Simulation summary

When Si-F hydrolysis of Si(OSiH3)3-F (fluorinated SiO2 cluster model, aqueous, NH3-assisted) (3 further explicit waters, etchant at 1 mol/L, associative path) is calculated with ωB97M-V/SMD//B3LYP-D4 (remark: this method missed its lab check), the ΔE_elec of the reactant complex vs. separated reactants is -38.3 kJ/mol, the Eel(TS1, Si-O formation) − Eel(separated reactants) is -27.7 kJ/mol, the Eel(INT1, adduct) − Eel(separated reactants) is -37.8 kJ/mol, the electronic energy of the second transition state (hydrogen transfer) with respect to the isolated reactants is -34.4 kJ/mol, the electronic energy ΔE of intermediate 2 (adduct) referenced to the free reactants is -77.3 kJ/mol and the electronic energy of the third transition state (Si–F bond breaking) with respect to the separated reactants is -55.6 kJ/mol.
When water attack facilitated by H2SO4(aq) on the SiN_x model cluster Si(NH2)2(OH)-NHSiH3 with rupture of the Si–N bond (3 further explicit waters, etchant at 1 mol/L, its parts already together, associative path) is calculated with ωB97M-V/SMD//B3LYP-D4 (remark: this method missed its lab check), the ΔE_elec of the reactant complex vs. separated reactants is -92.5 kJ/mol, the Eel(TS1, Si-O formation) − Eel(separated reactants) is -96.1 kJ/mol, the Eel(INT1, adduct) − Eel(separated reactants) is -137.2 kJ/mol, the electronic energy of the second transition state (hydrogen transfer) with respect to the isolated reactants is -136.2 kJ/mol, the electronic energy ΔE of intermediate 2 (adduct) referenced to the free reactants is -161.7 kJ/mol and the E_elec(TS3, H transfer) − ΣE_elec(isolated reactants) is -137.1 kJ/mol.
We ran ωB97M-V/SMD//B3LYP-D4 on Ge-Ge bond oxidation by aqueous peracetic acid (Ge cluster model GeH(GeH3)F-GeH3) (3 further explicit waters, etchant at 1 mol/L, multistep oxidation) (remark: this method missed its lab check) and found that its ΔE_elec of the reactant complex vs. separated reactants is -36.1 kJ/mol, its ΔE_elec of TS1 (Ge–O formation, 2 H transfers) vs. separated reactants is 7.6 kJ/mol, its ΔEel(separated reactants → intermediate adduct) is 4.9 kJ/mol, its electronic energy of the second transition state relative to the separated reactants (Ge-O forms, Ge-Ge breaks and O-O breaks) is 67.6 kJ/mol and its E_elec(PC) rel. to isolated reactants is -417.7 kJ/mol.
We ran ωB97M-V/SMD//B3LYP-D4 on the aqueous oxidation of the Si-Si bond of SiH2(OH)-Si(SiH3)2GeH3 (a cluster model of SiGe) by HO2⁻ (3 further explicit waters, etchant at 1 mol/L, multistep oxidation) (remark: this method missed its lab check) and found that its ΔE_elec of the reactant complex vs. separated reactants is -71.9 kJ/mol, its Eel(TS1, Si-O formation) − Eel(separated reactants) is -50.1 kJ/mol, its ΔEel(separated reactants → intermediate adduct) is -75.0 kJ/mol, its electronic energy of the second transition state relative to the separated reactants (Si-O forms, Si-Si breaks, O-O breaks and H transfer) is -56.2 kJ/mol and its E_elec(PC) rel. to isolated reactants is -573.1 kJ/mol.
We ran ωB97M-V/SMD//B3LYP-D4 on F⁻-mediated splitting of Zr(OH)3-OZr(OH)3 (ZrO2 model cluster) at its Zr–O bond under aqueous conditions (3 further explicit waters, etchant at 1 mol/L, a path on which the metal first binds the new group) (remark: this method missed its lab check; includes the metal's uptake of water; the metal may hold too few waters; forms with a further bridge, which can be much lower, were left out) and found that its ΔE_elec of the reactant complex vs. separated reactants is -118.0 kJ/mol, its Eel(TS1, Zr-F formation) − Eel(separated reactants) is -88.9 kJ/mol, its Eel(intermediate) − Eel(separated reactants) with the bond intact and a new non-H2O ligand on the metal is -168.6 kJ/mol, its electronic energy change from the isolated reactants to transition state 2 (Zr-O bond dissociation) is -115.9 kJ/mol and its E_elec(PC) rel. to isolated reactants is -138.6 kJ/mol.
When the rupture of the boron–oxygen bond of B(OH)2–OSi(OH)3, a molecular model of borosilicate glass, through H3O⁺-mediated acid hydrolysis in water (no further explicit waters, etchant at 1 mol/L, associative path) is calculated with ωB97M-V/SMD//B3LYP-D4 (remark: this method missed its lab check; with so few waters the separated reactants lie too high, so the etchant seems too reactive), the ΔE_elec of the reactant complex vs. separated reactants is -48.4 kJ/mol, the Eel(TS1, B-O formation) − Eel(separated reactants) is 27.6 kJ/mol, the ΔEel(separated reactants → intermediate adduct) is 10.3 kJ/mol, the electronic energy change from the isolated reactants to transition state 2 (B-O bond dissociation) is 11.9 kJ/mol and the E_elec(PC) rel. to isolated reactants is -20.9 kJ/mol.
When the reaction [Al(OH)3–OSi(OH)3]⁻(aq) + HF(aq) (Al–O cleavage, Al silicate cluster model) (3 further explicit waters, etchant at 1 mol/L, a path on which the metal first binds the new group) is calculated with ωB97M-V/SMD//B3LYP-D4 (remark: this method missed its lab check; includes the metal's uptake of water; the metal may hold too few waters; forms with a further bridge, which can be much lower, were left out), the ΔE_elec of the reactant complex vs. separated reactants is -77.5 kJ/mol, the Eel(TS1, Al-F formation) − Eel(separated reactants) is -49.5 kJ/mol, the ΔEel(INT1, bond intact, new non-aqua ligand on the metal) vs. separated reactants is -114.4 kJ/mol, the electronic energy of the second transition state (2 hydrogen transfers) with respect to the isolated reactants is -45.2 kJ/mol, the ΔE_elec (separated reactants → Int2, bond intact, new metal-bound group other than H2O) is -73.6 kJ/mol and the electronic energy of the third transition state (Al–O bond breaking) with respect to the separated reactants is -68.7 kJ/mol.
We ran ωB97M-V/SMD//B3LYP-D4 on H3O⁺ attack on Si(SiH3)2(OH)-SiH3 (a molecular model of silicon) in water with hydrolysis of the Si–Si bond (3 further explicit waters, etchant at 1 mol/L, direct path with no adduct) (remark: this method missed its lab check; probably too high, as the hydronium must stay beside the bond) and found that its ΔE_elec of the reactant complex vs. separated reactants is -33.6 kJ/mol, its electronic energy of the transition state relative to the separated reactants (Si-O forms, Si-Si breaks and 3 H transfers) is 92.7 kJ/mol and its E_elec(PC) rel. to isolated reactants is -104.3 kJ/mol.
When the aqueous cleavage of the Zn-O bond of Zn(OH)(H2O)2-OSn(OH)3 (a cluster model of an oxide of In, Ga, Zn or Sn, such as IGZO or ITO) by HF with H3O⁺ (3 further explicit waters, etchant at 1 mol/L, its parts already together, a path on which the metal first binds the new group) is calculated with ωB97M-V/SMD//B3LYP-D4 (remark: this method missed its lab check; includes the metal's uptake of water; the metal may hold too few waters; forms with a further bridge, which can be much lower, were left out), the ΔE_elec of the reactant complex vs. separated reactants is -194.6 kJ/mol, the Eel(TS1, Zn-F formation) − Eel(separated reactants) is -191.9 kJ/mol, the ΔEel(INT1, bond intact, new non-aqua ligand on the metal) vs. separated reactants is -215.5 kJ/mol, the electronic energy of the second transition state (hydrogen transfer) with respect to the isolated reactants is -184.0 kJ/mol, the ΔE_elec (separated reactants → Int2, bond intact, new metal-bound group other than H2O) is -198.1 kJ/mol and the E_elec(PC) rel. to isolated reactants is -198.1 kJ/mol.
We ran ωB97M-V/SMD//B3LYP-D4 on Si-O bond breaking by H2O in the water-solvated Si(OH)2F-OSiH3 cluster model of SiO2 (3 further explicit waters, in pure water, associative path) (remark: this method missed its lab check) and found that its ΔE_elec of the reactant complex vs. separated reactants is -45.5 kJ/mol, its Eel(TS1, Si-O formation) − Eel(separated reactants) is -22.6 kJ/mol, its Eel(INT1, adduct) − Eel(separated reactants) is -27.6 kJ/mol, its electronic energy of the second transition state (hydrogen transfer) with respect to the isolated reactants is -12.5 kJ/mol, its electronic energy ΔE of intermediate 2 (adduct) referenced to the free reactants is -14.5 kJ/mol and its E_elec(TS3, H transfer) − ΣE_elec(isolated reactants) is -4.3 kJ/mol.
We ran ωB97M-V/SMD//B3LYP-D4 on the aqueous cleavage of the Ge-H bond of GeH(GeH3)2-H (a cluster model of germanium) by acid hydrolysis with H3O⁺ (3 further explicit waters, etchant at 1 mol/L, direct path with no adduct) (remark: this method missed its lab check) and found that its ΔE_elec of the reactant complex vs. separated reactants is -27.8 kJ/mol, its electronic energy of the transition state relative to the separated reactants (Ge-O forms, Ge-H breaks and 2 H transfers) is 87.2 kJ/mol and its E_elec(PC) rel. to isolated reactants is -13.9 kJ/mol.
When OH⁻ attack on cluster-modeled low-k organosilicate (Si(OSiH3)(CH3)2-OSiH3) in water with Si-O bond rupture (3 further explicit waters, etchant at 1 mol/L, associative path) is calculated with ωB97M-V/SMD//B3LYP-D4 (remark: this method missed its lab check), the ΔE_elec of the reactant complex vs. separated reactants is -29.8 kJ/mol, the Eel(TS1, Si-O formation) − Eel(separated reactants) is -10.4 kJ/mol, the ΔEel(separated reactants → intermediate adduct) is -40.9 kJ/mol, the electronic energy change from the isolated reactants to transition state 2 (Si-O bond dissociation) is -28.9 kJ/mol and the E_elec(PC) rel. to isolated reactants is -70.9 kJ/mol.
When Ge-H bond cleavage in GeH(SiH3)F-H (SiGe cluster model) by aqueous OH⁻ (3 further explicit waters, etchant at 1 mol/L, associative path) is calculated with ωB97M-V/SMD//B3LYP-D4 (remark: this method missed its lab check), the ΔE_elec of the reactant complex vs. separated reactants is -25.3 kJ/mol, the Eel(INT1, adduct) − Eel(separated reactants) is -79.2 kJ/mol, the electronic energy of the post-cleavage intermediate Int2 (new ligand on the central atom) relative to the separated-reactant asymptote is 28.0 kJ/mol, the E_elec(TS3, H transfer) − ΣE_elec(isolated reactants) is 38.1 kJ/mol and the E_elec(PC) rel. to isolated reactants is -72.6 kJ/mol.
When Si-O bond cleavage in Si(OH)3-OH by HF2⁻ in aqueous solution (no further explicit waters, etchant at 1 mol/L, associative path) is calculated with ωB97M-V/SMD//B3LYP-D4 (remark: this method missed its lab check; with so few waters the separated reactants lie too high, so the etchant seems too reactive), the ΔE_elec of the reactant complex vs. separated reactants is -45.5 kJ/mol, the Eel(TS1, Si-F formation) − Eel(separated reactants) is -18.8 kJ/mol, the ΔEel(separated reactants → intermediate adduct) is -43.6 kJ/mol, the electronic energy of TS2 (Si-O bond cleavage and H transfer) relative to the separated reactants is -32.4 kJ/mol and the E_elec(PC) rel. to isolated reactants is -82.0 kJ/mol.
When the aqueous cleavage of the Si-O bond of Si(OH)3-OAl(OH)3⁻ (a cluster model of a silicate of Al) by HF (3 further explicit waters, etchant at 1 mol/L, associative path) is calculated with ωB97M-V/SMD//B3LYP-D4 (remark: this method missed its lab check; includes the metal's uptake of water; the metal may hold too few waters; forms with a further bridge, which can be much lower, were left out), the ΔE_elec of the reactant complex vs. separated reactants is -79.9 kJ/mol, the Eel(TS1, Si-F formation) − Eel(separated reactants) is -36.8 kJ/mol, the Eel(INT1, adduct) − Eel(separated reactants) is -45.6 kJ/mol, the electronic energy of the second transition state (2 hydrogen transfers) with respect to the isolated reactants is -11.7 kJ/mol, the electronic energy ΔE of intermediate 2 (adduct) referenced to the free reactants is -61.1 kJ/mol and the electronic energy of the third transition state (Si–O bond breaking) with respect to the separated reactants is -50.0 kJ/mol.
We ran ωB97M-V/SMD//B3LYP-D4 on the aqueous cleavage of the Sn-O bond of Sn(OH)3-OSn(OH)3 (a cluster model of SnO2) by H2PO4⁻ (3 further explicit waters, etchant at 1 mol/L, a path on which the metal first binds the new group) (remark: this method missed its lab check; includes the metal's uptake of water; the metal may hold too few waters; forms with a further bridge, which can be much lower, were left out) and found that its ΔE_elec of the reactant complex vs. separated reactants is -131.7 kJ/mol, its Eel(TS1, Sn-O formation) − Eel(separated reactants) is -134.6 kJ/mol, its Eel(intermediate) − Eel(separated reactants) with the bond intact and a new non-H2O ligand on the metal is -183.1 kJ/mol, its electronic energy change from the isolated reactants to transition state 2 (Sn-O bond dissociation) is -150.3 kJ/mol and its E_elec(PC) rel. to isolated reactants is -153.6 kJ/mol.
We ran ωB97M-V/SMD//B3LYP-D4 on aqueous Y-O scission with HCl as the etching species (YF2(H2O)-OY(OH)2(H2O) cluster for Y2O3) (3 further explicit waters, etchant at 1 mol/L, its parts already together, a path on which the metal first binds the new group) (remark: this method missed its lab check; includes the metal's uptake of water; the metal may hold too few waters; forms with a further bridge, which can be much lower, were left out) and found that its ΔE_elec of the reactant complex vs. separated reactants is -208.9 kJ/mol, its Eel(TS1, Y-Cl formation) − Eel(separated reactants) is -197.2 kJ/mol, its Eel(intermediate) − Eel(separated reactants) with the bond intact and a new non-H2O ligand on the metal is -205.0 kJ/mol, its electronic energy change from the isolated reactants to transition state 2 (Y-O bond dissociation) is -164.3 kJ/mol and its E_elec(PC) rel. to isolated reactants is -173.9 kJ/mol.
We ran ωB97M-V/SMD//B3LYP-D4 on aqueous-phase Si–C scission by HF in the Si(OH)3-CH2SiH3 cluster model of SiC or SiCO (1 further explicit water, etchant at 1 mol/L, dissociative path) (remark: this method missed its lab check) and found that its ΔE_elec of the reactant complex vs. separated reactants is -26.2 kJ/mol, its electronic energy of the first transition state relative to the separated reactants (Si-C breaks and 2 H transfers) is 116.1 kJ/mol, its electronic energy of the intermediate relative to the separated reactants (with the bond broken and nothing in its place) is 84.2 kJ/mol, its electronic energy of the second transition state relative to the separated reactants (Si-F forms and 2 H transfers) is 107.1 kJ/mol and its E_elec(PC) rel. to isolated reactants is -124.8 kJ/mol.
We ran ωB97M-V/SMD//B3LYP-D4 on the aqueous cleavage of the Si-O bond of Si(CH=CH2)(OH)2-OSiH3 (a cluster model of a low-k film or a silane's monolayer) by water (helped by H3PO4) (3 further explicit waters, etchant at 1 mol/L, associative path) (remark: this method missed its lab check) and found that its ΔE_elec of the reactant complex vs. separated reactants is -50.0 kJ/mol, its Eel(TS1, Si-O formation) − Eel(separated reactants) is -3.9 kJ/mol, its Eel(INT1, adduct) − Eel(separated reactants) is -4.9 kJ/mol, its electronic energy of the second transition state (hydrogen transfer) with respect to the isolated reactants is 9.5 kJ/mol, its electronic energy ΔE of intermediate 2 (adduct) referenced to the free reactants is 13.0 kJ/mol and its electronic energy of the third transition state (Si–O bond breaking with hydrogen transfer) with respect to the isolated reactants is 16.5 kJ/mol.
When aqueous Si-N scission with HF as the etching species (Si(NH2)3-N(CH3)2 cluster for SiCN) (3 further explicit waters, etchant at 1 mol/L, associative path) is calculated with ωB97M-V/SMD//B3LYP-D4 (remark: this method missed its lab check), the ΔE_elec of the reactant complex vs. separated reactants is -88.8 kJ/mol, the Eel(TS1, Si-F formation) − Eel(separated reactants) is -73.7 kJ/mol, the ΔEel(separated reactants → intermediate adduct) is -129.9 kJ/mol, the electronic energy change from the isolated reactants to transition state 2 (Si-N bond dissociation) is -103.3 kJ/mol and the E_elec(PC) rel. to isolated reactants is -174.2 kJ/mol.
We ran ωB97M-V/SMD//B3LYP-D4 on the aqueous cleavage of the Si-Si bond of SiH2(OH)-SiH2CH3 (a cluster model of carbon-doped silicon) by OH⁻ (3 further explicit waters, etchant at 1 mol/L, associative path) (remark: this method missed its lab check) and found that its ΔE_elec of the reactant complex vs. separated reactants is -72.3 kJ/mol, its Eel(TS1, Si-O formation) − Eel(separated reactants) is -29.3 kJ/mol, its ΔEel(separated reactants → intermediate adduct) is -58.2 kJ/mol, its electronic energy of the second transition state relative to the separated reactants (Si-Si breaks and H transfer) is -26.5 kJ/mol and its E_elec(PC) rel. to isolated reactants is -173.9 kJ/mol.
When the aqueous cleavage of the Nb-N bond of NbO(OH)2-NHNbO(OH)2 (a cluster model of the oxidised surface of a nitride of Nb) by HCl (3 further explicit waters, etchant at 1 mol/L, its parts already together, a path on which the metal first binds the new group) is calculated with ωB97M-V/SMD//B3LYP-D4 (remark: this method missed its lab check; includes the metal's uptake of water; the metal may hold too few waters; forms with a further bridge, which can be much lower, were left out), the ΔE_elec of the reactant complex vs. separated reactants is -169.6 kJ/mol, the Eel(TS1, Nb-Cl formation) − Eel(separated reactants) is -131.3 kJ/mol, the Eel(intermediate) − Eel(separated reactants) with the bond intact and a new non-H2O ligand on the metal is -173.4 kJ/mol and the E_elec(PC) rel. to isolated reactants is -198.8 kJ/mol.
When the rupture of the Si–N linkage upon OH⁻ attack on Si(OH)3–NHSiF3 (a molecular model of silicon nitride) in aqueous media (3 further explicit waters, etchant at 1 mol/L, associative path) is calculated with ωB97M-V/SMD//B3LYP-D4 (remark: this method missed its lab check), the ΔE_elec of the reactant complex vs. separated reactants is -99.2 kJ/mol, the electronic energy of the first saddle point (Si–O bond making with H transfer) relative to the separated-reactant asymptote is -42.9 kJ/mol, the Eel(INT1, adduct) − Eel(separated reactants) is -82.5 kJ/mol, the electronic energy of the second transition state (hydrogen transfer) with respect to the isolated reactants is -27.7 kJ/mol, the electronic energy ΔE of intermediate 2 (adduct) referenced to the free reactants is -28.3 kJ/mol and the electronic energy of the third transition state (Si–N bond breaking) with respect to the separated reactants is -25.1 kJ/mol.
We ran ωB97M-V/SMD//B3LYP-D4 on aqueous Ge-Si scission with HF as the etching species (GeH(SiH3)(OH)-SiH3 cluster for SiGe) (3 further explicit waters, etchant at 1 mol/L, associative path) (remark: this method missed its lab check) and found that its ΔE_elec of the reactant complex vs. separated reactants is -32.7 kJ/mol, its ΔE_elec of TS1 (Ge–F formation, 4 H transfers) vs. separated reactants is 8.8 kJ/mol, its ΔEel(separated reactants → intermediate adduct) is -50.2 kJ/mol, its Eel(TS2, Ge–Si breaking and 2 H transfers) − Eel(separated reactants) is 118.3 kJ/mol and its E_elec(PC) rel. to isolated reactants is -58.0 kJ/mol.